Calculated properties

Task: estimate the DFT-PBEsol result for GeSi2O6 in #5 (uniaxial strain ∥ [100]: +0.8%).
Answer: a-axis lattice constant 8.728 Å, b-axis lattice constant 4.915 Å, lattice parameter c 5.496 Å, ρ 3.167 g/cm³, average nearest-neighbor distance ⟨d_NN⟩ 1.639 Å and smallest first-neighbour distance of oxygen 1.623 Å

Task: estimate the PBE+U result for K2B2VO6 in R-3m.
Answer: a-axis lattice constant 5.169 Å and lattice parameter c 17.48 Å

Q: What does rev-vdW-DF2 give for boron arsenide in #194 (+1.5% biaxial strain parallel to (0001))?
A: The a-axis lattice constant is 3.440 Å, the lattice parameter c is 7.322 Å, the ρ is 3.795 g/cm³, the average nearest-neighbor distance ⟨d_NN⟩ is 1.986 Å, the smallest first-neighbour distance of boron is 1.986 Å and the longest B–X distance (X = first-shell neighbor) is 1.986 Å.
In the lab, unstrained BAs (F-43m) shows a density of 5.22 g/cm³.

Q: What does DFT-PBEsol give for Sc2InN3 in #12 (uniaxial strain ∥ [001]: -0.75%)?
A: The a-axis lattice constant is 16.62 Å, the b-axis lattice constant is 3.218 Å, the lattice parameter c is 5.518 Å, the ρ is 5.875 g/cm³, the average nearest-neighbor distance ⟨d_NN⟩ is 2.230 Å and the smallest first-neighbour distance of indium is 2.287 Å.

Q: What does DFT-PBE give for Ga3AlP2As2 in #6 (-0.8% biaxial strain parallel to (001))?
A: The a-axis lattice constant is 5.568 Å, the b-axis lattice constant is 3.944 Å, the lattice parameter c is 7.995 Å, the ρ is 4.236 g/cm³, the average nearest-neighbor distance ⟨d_NN⟩ is 2.398 Å and the smallest first-neighbour distance of phosphorus is 2.377 Å.

Q: What does DFT-PBE give for In2PSb in #160 (uniaxial strain ∥ [1-100]: -2.4%)?
A: The a-axis lattice constant is 4.380 Å, the lattice parameter c is 22.00 Å, the ρ is 5.126 g/cm³, the average nearest-neighbor distance ⟨d_NN⟩ is 2.646 Å, the smallest first-neighbour distance of antimony is 2.783 Å and the longest Sb–X distance (X = first-shell neighbor) is 2.865 Å.

Q: What does DFT-PBE give for NaCo5O3F5 in Cm (+3% uniaxial strain along [010]) (remark: not the ground state)?
A: The a-axis lattice constant is 10.66 Å, the b-axis lattice constant is 6.173 Å, the lattice parameter c is 6.149 Å, the ρ is 4.586 g/cm³, the average nearest-neighbor distance ⟨d_NN⟩ is 1.974 Å and the smallest first-neighbour distance of oxygen is 1.872 Å.

Q: What does DFT-PBE give for HfZrSnO6 in P3m1?
A: The a-axis lattice constant is 3.576 Å, the lattice parameter c is 9.074 Å, the ρ is 8.006 g/cm³, the average nearest-neighbor distance ⟨d_NN⟩ is 2.201 Å, the smallest first-neighbour distance of oxygen is 2.194 Å and the longest O–X distance (X = first-shell neighbor) is 2.588 Å.